Computed values

According to PBEsol, Ag2Au6BiSb (C2) has an average distance from the Bi site to its 12 nearest neighbors of 3.020 Å.